Within r²SCAN, a neutral missing platinum atom (V_Pt) (site 2 of 3) in intermetallic FeCo₄Pt₅ (No. 47) (40-atom simulation cell) is found to have an average outward breathing displacement of the defect's nearest neighbours of -0.060 Å and a largest displacement of a host atom of 0.084 Å.
A neutral missing cadmium atom (V_Cd) (site 1 of 2) in ordered Mg₀.₂₅Cd₀.₇₅O (No. 65) (32-atom simulation cell) was studied in r²SCAN, where its average outward breathing displacement of the defect's nearest neighbours equals 0.151 Å and its largest displacement of a host atom equals 0.153 Å.
Within HSE, a neutral missing selenium atom (V_Se) (site 3 of 4) in PbCd₅Se₆ (lead cadmium selenide) (No. 146) (24-atom simulation cell) is found to have an average outward breathing displacement of the defect's nearest neighbours of -0.315 Å and a largest displacement of a host atom of 1.099 Å.
A neutral missing hafnium atom (V_Hf) (site 1 of 4) in Hf₇C₃ (hafnium carbide) (No. 166) (30-atom simulation cell) was studied in r²SCAN, where its average outward breathing displacement of the defect's nearest neighbours equals 0.003 Å and its largest displacement of a host atom equals 0.039 Å.
A neutral missing sulfur atom (V_S) (next to 1 S) in BaPtS₆ (barium platinum sulfide) (No. 2) (24-atom simulation cell) was studied in r²SCAN, where its average outward breathing displacement of the defect's nearest neighbours equals -0.837 Å and its largest displacement of a host atom equals 0.986 Å.
A neutral missing vanadium atom (Va_V) in intermetallic Ca₂VIr₃ (No. 194) (36-atom simulation cell) was studied in r²SCAN, where its average outward breathing displacement of the defect's nearest neighbours equals 0.051 Å and its largest displacement of a host atom equals 0.252 Å.
A neutral missing iodine atom (V_I) (site 1 of 3) in CsTaI₆ (cesium tantalum iodide) (No. 15) (32-atom simulation cell) was studied in r²SCAN, where its average outward breathing displacement of the defect's nearest neighbours equals 0.571 Å and its largest displacement of a host atom equals 0.576 Å.
Within r²SCAN, a neutral missing zinc atom (V_Zn) in intermetallic Mg₄Zn₃ (No. 148) (28-atom simulation cell) (remark: doubtful: the result may have an error that comes from the set-up or the analysis) is found to have an average outward breathing displacement of the defect's nearest neighbours of -0.027 Å.
A neutral Nb-on-Ta antisite (site 2 of 2) in TaNb2CN2 (P3m1) (48-atom cell) was studied in r²SCAN, where its average outward breathing displacement of the defect's nearest neighbours equals 0.011 Å and its largest displacement of a host atom equals 0.016 Å.
Within r²SCAN, a neutral N vacancy (next to 4 Ta) in Ta3NbC2N2 (P3m1) (32-atom cell) is found to have an average outward breathing displacement of the defect's nearest neighbours of -0.073 Å and a largest displacement of a host atom of 0.276 Å.
Within r²SCAN, a neutral missing zirconium atom (V_Zr) (8-fold site) in Zr₅Sn₃S (zirconium tin sulfide) (No. 193) (36-atom simulation cell) is found to have an average outward breathing displacement of the defect's nearest neighbours of -0.093 Å and a largest displacement of a host atom of 0.099 Å.
A neutral missing fluorine atom (V_F) (site 3 of 3) in CrF₅ (chromium fluoride) (No. 15) (36-atom simulation cell) was studied in r2SCAN+rVV10, where its average outward breathing displacement of the defect's nearest neighbours equals 0.262 Å and its largest displacement of a host atom equals 0.743 Å.
Within r²SCAN, a neutral missing carbon atom (V_C) (site 2 of 4) in HfTa₅C₆ (hafnium tantalum carbide) (No. 123) (48-atom simulation cell) is found to have an average outward breathing displacement of the defect's nearest neighbours of 0.066 Å and a largest displacement of a host atom of 0.076 Å.
Within r²SCAN, a neutral missing platinum atom (V_Pt) (next to 4 Ni and 8 Pt) in intermetallic Pt₆PdNi (No. 123) (32-atom simulation cell) is found to have an average outward breathing displacement of the defect's nearest neighbours of -0.077 Å and a largest displacement of a host atom of 0.082 Å.
Within r²SCAN, a neutral missing tin atom (V_Sn) in Tl₂Sn₂S₃ (thallium tin sulfide) (No. 15) (28-atom simulation cell) is found to have an average outward breathing displacement of the defect's nearest neighbours of 0.452 Å and a largest displacement of a host atom of 1.303 Å.
Within r²SCAN, a neutral missing platinum atom (V_Pt) in intermetallic Sr₆RhPt (No. 163) (32-atom simulation cell) is found to have an average outward breathing displacement of the defect's nearest neighbours of 0.089 Å and a largest displacement of a host atom of 0.089 Å.
A neutral missing gallium atom (V_Ga) (site 1 of 4) in Ga₂InAsSb₂ (No. 6) (24-atom simulation cell) was studied in r²SCAN, where its average outward breathing displacement of the defect's nearest neighbours equals -0.489 Å and its largest displacement of a host atom equals 2.022 Å.
A neutral Ni vacancy (site 2 of 4) in La2Ni9Si (Cmmm) (36-atom cell) was studied in r²SCAN, where its average outward breathing displacement of the defect's nearest neighbours equals 0.058 Å and its largest displacement of a host atom equals 0.099 Å.
A neutral Si vacancy in NpNi2Si2 (I4/mmm) (40-atom cell) was studied in GGA-PBEsol, where its average outward breathing displacement of the defect's nearest neighbours equals -0.070 Å and its largest displacement of a host atom equals 0.111 Å.
Within r²SCAN, neutral platinum on the silicon site (Pt_Si) in Pt₂CaGeSi (No. 129) (30-atom simulation cell) is found to have an average outward breathing displacement of the defect's nearest neighbours of 0.221 Å and a largest displacement of a host atom of 0.258 Å.
Within r²SCAN, a neutral missing oxygen atom (V_O) in anti-ThCr2Si2-type BiLa₂O₂ (25-atom simulation cell) is found to have an average outward breathing displacement of the defect's nearest neighbours of 0.259 Å and a largest displacement of a host atom of 0.270 Å.
A neutral Si-on-Ni antisite in SrNi2Si (Pmmn) (32-atom cell) was studied in r²SCAN, where its average outward breathing displacement of the defect's nearest neighbours equals -0.004 Å and its largest displacement of a host atom equals 0.173 Å.
A neutral Nb vacancy in NbCoTe2 (P3m1) (36-atom cell) was studied in r2SCAN+rVV10, where its average outward breathing displacement of the defect's nearest neighbours equals 0.029 Å and its largest displacement of a host atom equals 0.089 Å.
Within r²SCAN, a neutral missing aluminum atom (V_Al) (next to 2 As and 2 Sb) in ordered AlAs₀.₇₅Sb₀.₂₅ (No. 24) (32-atom simulation cell) is found to have an average outward breathing displacement of the defect's nearest neighbours of -0.198 Å and a largest displacement of a host atom of 0.465 Å.